compound, space group, system, functional, remark, result
reaction H2* → 2 H* on Al-terminated Al3Ti(110) precovered with 21.4 H per nm², -, supercell area of 1.4 nm², rev-vdW-DF2, "this method missed its lab check on clean surfaces' barriers; the surface itself rearranges; the barrier may be too high, as the path starts above the reactants' lowest state; the layer rearranges into a higher form than its reference, and a lower one may exist; DFT didn't follow the whole path", "reverse barrier height, E_b,rev, from products at infinite separation on the surface 1.19 eV"
an O vacancy near the interface of Al2O3 on Ge(001), -, "6.0 Å into the amorphous Al2O3 from interface 2, the lower (001) face of Ge against Al2O3, at a site bonded to 3 Al, Fermi level at the VBM of Ge, against O2 molecules", HSE06, one site in one model; not checked against measurements, formation energy (q = 0) 6.55 eV
the aqueous cleavage of the Al-N bond of AlF2(H2O)-NHAl(OH)2(H2O) (a cluster model of AlN) by HF with H3O⁺, -, "3 further explicit waters, etchant at 1 mol/L, its parts already together, a path on which the metal first binds the new group", LC-ωPBE-D3(BJ)/SMD//B3LYP-D4, "this method missed its lab check; the metal has fewer neighbors than in many solids, so may react far more easily than its film; the metal may hold too few waters; ωB97M-V's barriers on metals are below measured ones; forms with a further bridge, which can be much lower, were left out", Gibbs free energy barrier at 25 °C (largest rise from the reactants or any preceding minimum) 53.9 kJ mol⁻¹; log10 of the Eyring rate constant per bond (s⁻¹) at 25 °C and 1 M preassociated etchant 3.4
low-cristobalite SiO₂(101) with 4.9 F per nm², -, "ligand transfer F* + CCl4 → Cl* + CFCl3, which hands Cl to a top Si atom (originally bonded to 3 O and 1 F), 1.63 nm² supercell", HSE06-D3(BJ)//r2SCAN+rVV10 with a CCSD(T) cluster correction, not checked against measurements, "adsorption energy before reaction (negative if bound) -0.36 eV; overall reaction energy, separated reactants to separated products 0.41 eV; final-state energy before desorption, relative to the separated reactants 0.07 eV; desorption energy of the gaseous reaction product 0.34 eV"
cubic BN, -, "magnesium at the boron position adjacent to silicon at the boron position, charge +1, spin 1/2, about Cs symmetry, nucleus: N with 3 B at 1.53 to 1.54 Å and 1 Mg at 1.84 Å, with the most spin", r2SCAN on HSE06 geometries, in a test radical the isotropic part was over 25% off the all-electron value, ¹⁴N isotropic hyperfine coupling constant 28.5 MHz; ¹⁴N anisotropic hyperfine constant b (A∥ = a + 2b) 19.8 MHz
beta-Si₃N₄, -, "phosphorus at the silicon position adjacent to titanium at the silicon position, charge -2, spin 1/2, about C1 symmetry, nucleus: N with 1 P at 1.66 Å, 1 Si at 1.69 Å and 1 Ti at 1.94 Å, 1.94 Å from the atom with the most spin", HSE06, -, ¹⁴N isotropic hyperfine coupling constant -4.89 MHz; ¹⁴N anisotropic hyperfine constant b (A∥ = a + 2b) -0.63 MHz; C_Q(¹⁴N) 2.30 MHz; EFG asymmetry parameter η 0.16; integrated spin magnetization in the atom's Voronoi volume 0.017 electrons; s contribution to the site's PAW-sphere spin magnetisation -0.002 electrons
reaction CH₃OH* → CH₃O* + H* on Ru(101̄5) precovered with 0.6 p-cymene per nm², -, "1.69 nm² cell, cymene: p-cymene", optB88-vdW//rev-vdW-DF2, the same calculation in rev-vdW-DF2 missed its lab check on clean surfaces' barriers; the search may have missed a lower arrangement of the layer; the clean surface's cell may differ in width, "transition-state energy relative to that on the clean surface, both referenced to the gas phase 0.11 eV"
3C-GaP, -, "rhodium at the gallium position, spin magnetic moments of 0 and 1 μB in charge states +2 and +1, respectively", HSE06, such energies were too low in their lab check, "E_em for electron capture at q = +2 (vertical, if radiative) 1.99 eV; vertical excitation energy from the VBM to the defect level, initial charge state +2 0.27 eV"
borophosphosilicate glass (BPSG) with 3 B and 2 P atoms per 14 Si atoms (Si₂₈B₆P₄O₇₅ cell), -, "reaction Si-O + CH3OH → Si-OCH3 + H-O of one molecule with one Si-O bond, attack on Si bonded to 4 O, cleaving one typical 1.61 Å bond to O that bridges 2 Si at 137°", r2SCAN+rVV10, not checked against measurements; the glass is a bond-switching model, energy of the pre-reaction complex relative to the gas-phase molecule and the bare glass 0.08 eV
H/Ge(001)-(2×1), -, "reaction Ga(CH3)3(g) + H* → Ga(CH3)2* + CH4(g) (exchange with a surface group; the two bonds swap partners) at a surface Sn atom next to Ge, 2.56 nm² supercell", r2SCAN+rVV10, -, Ga-Sn internuclear distance across the new bond in the optimized product structure 2.64 Å
uncovered (0001) face of cobalt, -, "In atom (bonded to 3 Co of the surface) of reacted InCl3 (split into In (on Co) and 3 × Cl (on Co)), adsorption density 1.19 nm⁻²", RPBE ΔSCF on r2SCAN+rVV10 geometries, "its lab check passed, but had no case like this; its calibration, in a metal, may not carry over; other products may be lower", In 3d5/2 core-level binding energy relative to E_F (calibrated against one experimental peak) 443.90 eV
bixbyite In2O3, Ia-3, "N on O's site next to Zn on In's site, in its lowest form at each charge", HSE06, not checked against measurements, "charge-state +2 relaxation volume, Fermi level pinned to the valence band edge 5.3 Å³; ΔV_rel (q = +2, E_F = E_C) 17.2 Å³"
clean InAs(111)B-2×2, -, "reaction Ga(CH3)3(g) → Ga(CH3)2* + CH3* (dissociative adsorption) at two atoms of one trimer (bare As and bare As), 1.92 nm² cell", r2SCAN+rVV10, -, "R(Ga-As) in the transition-state geometry, new bond 2.62 Å; R(C-As) in the transition-state geometry, new bond 2.31 Å; R(Ga-C) in the transition-state geometry, bond broken 2.38 Å; lower bound on ν_imag at the transition state 217 1/cm"
ordered In₀.₅Al₀.₅P, "P4̄m2, #115", antimony at the aluminum position, HSE06, -, "d_min(Sb–P), q = -1 2.58 Å; antimony displacement from the lattice site in the -1 charge state 0.66 Å"
"GaAs:Y (F-43m, N_Y = 6.9×10²⁰ cm⁻³, 3.12% of Ga sites)", -, "regularly spaced neutral dopants, constrained to the pristine r2SCAN cell, no SO coupling", LAK on r2SCAN geometries, not checked against measurements, "doping-induced valence band edge shift (aligned at the host cores) -0.056 eV; band-unfolding weight of the VBM state 97 %; Y share of the VB edge 3.5 %; shift of the conduction band minimum on doping, referenced to the host atomic cores 0.012 eV; CBM spectral weight 89 %; fraction of the conduction band edge state on yttrium 0.1 %"
amorphous InGaZn₄O₇ with an amorphous Al₂O₃ overlayer, -, Zn atom (bonded to 2 O at 2.00 to 2.15 Å and 1 Al at 2.77 Å; 1.2 Å from the defect's centre; 0.6 Å into the amorphous InGaZn4O7 from the interface) at an O vacancy (charge 0; 0.1 Å into the amorphous Al2O3 from the interface) in a stack, HSE06, one small model of the interface; includes a wider rearrangement of the stack, ground-state intrinsic atomic orbital (IAO) charge on the zinc atom 0.99 e
the reaction PF2* → PF* + F* on Al/Ru-terminated RuAl(110), -, -, RPBE//rev-vdW-DF2, -, reaction barrier measured from the adsorbed reactant 0.35 eV
bilayer of GaSe-type Ga2SSe (S-Ga-Ga-Se from the bottom) on GaSe in AbbA BccB stacking, -, "stacking sequence read from the bottom up, capital letters denote anions, lattice-matched by strain", HSE06 on r2SCAN+rVV10 geometries, not checked against measurements, computed E_g 2.48 eV
sublimation 1/2 Nb2(OiPr)8(OMe)2(s) → NbC13H31O5(g), -, "hypothetical molecular crystal built by substitution in the Ta analogue's structure, P1̄, 1 f.u. in the primitive cell", PBE0-D4//rev-vdW-DF2, the same calculation in rev-vdW-DF2 missed its lab check on differences between like compounds, electronic sublimation energy (no vibrational corrections) 124.3 kJ mol⁻¹; solid-to-gas enthalpy change at 298 K 120.4 kJ mol⁻¹
"In-Ga-Zn oxide (amorphous, 1:4:1 metal atomic ratio)", -, "Ga atom (bonded to 4 O; to 5 O without the defect; 2.23 Å from the defect) at interstitial H (charge -1; as a hydroxyl; nearest metals Ga at 2.2 Å, Ga at 2.7 Å, Ga at 2.7 Å, Ga at 2.8 Å and In at 3.0 Å)", LAK on r2SCAN geometries, "such values missed their lab check; a learned potential made the glass; metals trap two of the electrons, and in HSE06 such forms are almost never as stable as charge +1; includes a lasting rearrangement of the glass", NQCC C_Q for Ga-71 11.7 MHz
baddeleyite (ZrO₂), -, "platinum at the zirconium position, spin magnetic moments of 0 and 1 μB in charge states 0 and -1, respectively", HSE06, "one charge is never the lowest (negative U); from an extrapolated curve; such barriers missed their lab check, and real ones can be far lower", "classical barrier to electron trapping by the defect in charge state 0, from configuration-coordinate curves 0.08 eV"
"TiN/o-HfO₂/TiN stack in short circuit ((001)-oriented Pca2_1 film, Ti-terminated (111) electrodes)", -, "single-domain slab with 10 cation planes, rock-salt-structured TiN strained to match it, abrupt contacts, P = 0 for cubic fluorite", LDA on r2SCAN+rVV10 geometries, the same calculation in r2SCAN+rVV10 missed its lab check; includes any change in the interface's bonding, Φ_n(P away from electrode) − Φ_n(P toward electrode) -0.09 eV
bare GaAs(110) surface, -, "reaction Ga(CH3)3(g) → Ga(CH3)2* + CH3* (dissociative adsorption; Ga(CH3)2 goes to the Sb atom and CH3 to the Ga atom) at two bonded surface atoms (bare Ga and bare Sb), 1.35 nm² supercell", RPBE//r2SCAN+rVV10, r2SCAN+rVV10 missed its lab check on barriers, "activation barrier from the adsorbed state 0.21 eV; relative energy of the transition state (zero = separated reactants) 0.50 eV; reverse barrier 0.42 eV; overall reaction barrier, maximum energy rise from any state to a subsequent state 0.50 eV"
bare GaAs(110), -, "etch step (*AsH)(*F)GaF2 → the surface without it + GaF3(g) (GaF3 leaving; once the site has reacted with 3 HF), 1.35 nm² cell", r2SCAN+rVV10, not checked against measurements; it's only for a move to another site; the saddle may be that of another motion, "reaction barrier 0.59 eV; reverse barrier height measured from the adsorbed product state 0.54 eV; max(E_later − E_earlier) over all pairs of states on the reaction pathway, desorption included 2.01 eV"
gaseous PdF(acac), -, name: (acetylacetonato)fluoropalladium, r2SCAN-D4//ωB97X-D3(BJ), not checked against measurements, ionisation energy (vertical) 8.48 eV; IE_ad 8.51 eV; electron affinity at the fixed neutral geometry 1.57 eV; adiabatic electron affinity (AEA) 1.98 eV; vertical detachment energy (VDE) of the anion 2.70 eV
gaseous S(OEt)2, -, name: diethoxosulfur, ωB97M-V//ωB97X-D3(BJ), -, S 3p character of the orbital vacated on vertical ionization 78 %; O 2p character of the orbital vacated on vertical ionization 14 %; r.m.s. radius of the orbital that loses an electron on vertical ionisation 1.5 Å
"Si(100)-(2×1), with one Cl on each dimer atom", -, "etch step ClF3(g) → ClF (near the surface, with no covalent bond to it) + F (held as an anion, near the surface but with no covalent bond to it) + F (on the site's own Si), with the surface's Si-Si parted (the first reaction of ClF3 near the Si-Si dimer bond of (*Si)2(*SiCl)SiCl), 1.18 nm² cell", HSE06-D3(BJ)//r2SCAN+rVV10, not checked against measurements; the path was followed in a higher electronic state, reaction energy ΔE_r (product relative to isolated reactants) -0.72 eV
product complex of the gas-phase ligand exchange Ni(CH2CHCH2)Cp + SiCl(CH3)3 → NiCpCl + Si(CH2CHCH2)(CH3)3, -, in the singlet electronic state, PBE0-D3(BJ)//ωB97X-D3(BJ), not checked against measurements, H − H(separated reactants) at 298 K 8.7 kJ mol⁻¹
polar orthorhombic (Pca21) Hf0.5Zr0.5O2 with Ba on 3.12% of the cation sites and compensating vacancies on 1.56% of the O sites, -, "(001) film at +1% biaxial strain, one quasi-random Zr16Hf15BaO63 cell", r2SCAN+rVV10, -, mean displacement of the anions along the polar axis from the cubic fluorite positions 0.278 Å
gas-phase dissociative ionization e⁻ + SnMe3(OMe) → SnMe3 + OCH3⁺ (rearranged) + 2 e⁻, -, -, CCSD(T)//ωB97X-D3(BJ), not checked against measurements, 0 K thermochemical threshold energy 10.77 eV
"hydrogen-doped α-Ga₂O₃, R-3c, with H substituting for 1.04% of the O atoms (6.5×10²⁰ /cm³)", -, "regularly spaced neutral dopants, constrained to the pristine r2SCAN cell, no SO coupling", LAK on r2SCAN geometries, not checked against measurements, "doping-induced valence band edge shift (aligned at the host cores) -0.018 eV; band-unfolding weight of the VBM state 96 %; H share of the VB edge 0.0 %; shift of the conduction band minimum on doping, referenced to the host atomic cores 0.066 eV; CBM spectral weight 97 %; fraction of the conduction band edge state on hydrogen 0.7 %"
a-In-Zn-O (cation ratio In:Zn = 5:1), -, "In atom (bonded to 5 O and 1 H; to 6 O without the defect; 1.89 Å from the defect) at interstitial H (charge -1; as H on metal; nearest metals In at 1.8 Å, In at 1.9 Å, In at 3.0 Å, In at 3.5 Å and Zn at 3.6 Å)", r2SCAN, "such values missed their lab check, which had only other elements; a learned potential made the glass; usually not the lowest form at this charge; the sign means little, as η is near 1", ¹¹⁵In quadrupolar coupling constant C_Q -201 MHz; EFG asymmetry parameter η 0.97